C2Si (P3m1) by GGA-PBEsol => lowest optical phonon at the zone centre (negative if imaginary) 222.0 cm⁻¹